Within DFT-r2SCAN, Ca6Mg7 in R-3m is found to have a real relative permittivity (n² − k²) at 633 nm of -13 and an imaginary part of the dielectric function at 633 nm of 4.2.